First-principles data

Crystal & Symmetry & Functional & N(E) within ~0.2 eV of E_F [states/eV per atom] \\
\hline
La2CoAg & P2_1/m, No. 11 & r2SCAN meta-GGA & 0.685 \\